Computed values

Within PBEsol on r2SCAN+rVV10 geometries, anatase-structured TiO₂–GeO₂ ordered as a (001) superlattice (cation planes per layer: 3 and 1 alternating, stress: 0, space group: P4̄m2, axes: ideal anatase cell, a ≤ b) (remark: not checked against measurements) is found to have a mean Born dynamical charge of oxygen in the a direction of -2.91 e, an average Born effective charge of O along the b axis of -2.91 e and an average c-axis Born charge of oxygen of -2.58 e.
Within PBEsol on r2SCAN+rVV10 geometries, perovskite SrTiO3 ((110) film at +0.5% biaxial strain, space group P1, pseudocubic axes a ≤ b) (remark: not checked against measurements; its symmetry isn't settled) is found to have a mean Born dynamical charge of oxygen in the a direction of -3.23 e, an average Born effective charge of O along the b axis of -3.22 e and an average c-axis Born charge of oxygen of -3.13 e.